Simulation summary

Task: estimate the DFT-PBEsol result for tin diffusing interstitially in 4H-SiC (path: the lowest for long-range travel within one plane, charge 0) (remark: depends on the cell's size; not checked against measurements).
Answer: lowest eigenvalue of the saddle-point elastic dipole tensor relative to the orientation-averaged ground state (positive for lattice expansion) -19.0 eV, ΔP_2 (ΔP_1 ≤ ΔP_2 ≤ ΔP_3), principal values of the saddle-point elastic dipole minus the orientation-averaged ground-state dipole, positive = expansive -12.0 eV and largest eigenvalue of ΔP_ij = P_ij(saddle) − ⟨P_ij(ground state)⟩ averaged over orientations (positive for lattice expansion) 31.7 eV

Q: What does DFT-PBEsol give for chlorine diffusing interstitially in cubic BAs (path: the lowest for long-range travel, charge +1) (remark: not checked against measurements)?
A: The lowest eigenvalue of the saddle-point elastic dipole tensor relative to the orientation-averaged ground state (positive for lattice expansion) is -5.4 eV, the ΔP_2 (ΔP_1 ≤ ΔP_2 ≤ ΔP_3), principal values of the saddle-point elastic dipole minus the orientation-averaged ground-state dipole, positive = expansive is -4.6 eV and the largest eigenvalue of ΔP_ij = P_ij(saddle) − ⟨P_ij(ground state)⟩ averaged over orientations (positive for lattice expansion) is 14.2 eV.

Task: estimate the DFT-r2SCAN result for diffusion of the P_N-V_N complex in wurtzite GaN (path: the lowest for long-range travel, charge +1) (remark: a rival form or path lies close; a doubtful electronic state; not checked against measurements).
Answer: lowest eigenvalue of the saddle-point elastic dipole tensor relative to the orientation-averaged ground state (positive for lattice expansion) -3.6 eV, ΔP_2 (ΔP_1 ≤ ΔP_2 ≤ ΔP_3), principal values of the saddle-point elastic dipole minus the orientation-averaged ground-state dipole, positive = expansive -0.1 eV and largest eigenvalue of ΔP_ij = P_ij(saddle) − ⟨P_ij(ground state)⟩ averaged over orientations (positive for lattice expansion) 13.6 eV

Task: estimate the DFT-PBEsol result for sodium diffusing interstitially in MgO (#225) (path: the lowest for long-range travel, charge +1) (remark: a rival form or path lies close; not checked against measurements).
Answer: lowest eigenvalue of the saddle-point elastic dipole tensor relative to the orientation-averaged ground state (positive for lattice expansion) -15.6 eV, ΔP_2 (ΔP_1 ≤ ΔP_2 ≤ ΔP_3), principal values of the saddle-point elastic dipole minus the orientation-averaged ground-state dipole, positive = expansive 9.2 eV and largest eigenvalue of ΔP_ij = P_ij(saddle) − ⟨P_ij(ground state)⟩ averaged over orientations (positive for lattice expansion) 12.2 eV

Task: estimate the RPBE result for diffusion of the Cu_Nb-V_Nb complex in bcc Nb (path: the lowest for long-range travel) (remark: an unconfirmed saddle; the same calculation in PBEsol missed its lab check).
Answer: lowest eigenvalue of the saddle-point elastic dipole tensor relative to the orientation-averaged ground state (positive for lattice expansion) -1.1 eV, ΔP_2 (ΔP_1 ≤ ΔP_2 ≤ ΔP_3), principal values of the saddle-point elastic dipole minus the orientation-averaged ground-state dipole, positive = expansive 4.0 eV and largest eigenvalue of ΔP_ij = P_ij(saddle) − ⟨P_ij(ground state)⟩ averaged over orientations (positive for lattice expansion) 4.0 eV

Q: What does DFT-HSE06 give for hydrogen diffusing interstitially in ordered Hf₀.₅Zr₀.₅O₂ (#7) (an ordered alloy, path: the lowest for long-range travel along one line, charge -1) (remark: a rival form or path lies close; not checked against measurements)?
A: The lowest eigenvalue of the saddle-point elastic dipole tensor relative to the orientation-averaged ground state (positive for lattice expansion) is -13.7 eV, the ΔP_2 (ΔP_1 ≤ ΔP_2 ≤ ΔP_3), principal values of the saddle-point elastic dipole minus the orientation-averaged ground-state dipole, positive = expansive is -2.0 eV and the largest eigenvalue of ΔP_ij = P_ij(saddle) − ⟨P_ij(ground state)⟩ averaged over orientations (positive for lattice expansion) is 7.8 eV.

Q: What does DFT-PBEsol give for silver diffusing interstitially in hexagonal La₂O₃ (#164) (path: the lowest for long-range travel within one plane, charge +1) (remark: not checked against measurements)?
A: The lowest eigenvalue of the saddle-point elastic dipole tensor relative to the orientation-averaged ground state (positive for lattice expansion) is 4.1 eV, the ΔP_2 (ΔP_1 ≤ ΔP_2 ≤ ΔP_3), principal values of the saddle-point elastic dipole minus the orientation-averaged ground-state dipole, positive = expansive is 4.2 eV and the largest eigenvalue of ΔP_ij = P_ij(saddle) − ⟨P_ij(ground state)⟩ averaged over orientations (positive for lattice expansion) is 19.4 eV.

Q: What does DFT-HSE06 give for hydrogen diffusing interstitially in cubic ZnS (path: the lowest for long-range travel, charge -1) (remark: not checked against measurements)?
A: The lowest eigenvalue of the saddle-point elastic dipole tensor relative to the orientation-averaged ground state (positive for lattice expansion) is -5.1 eV, the ΔP_2 (ΔP_1 ≤ ΔP_2 ≤ ΔP_3), principal values of the saddle-point elastic dipole minus the orientation-averaged ground-state dipole, positive = expansive is -3.4 eV and the largest eigenvalue of ΔP_ij = P_ij(saddle) − ⟨P_ij(ground state)⟩ averaged over orientations (positive for lattice expansion) is 8.9 eV.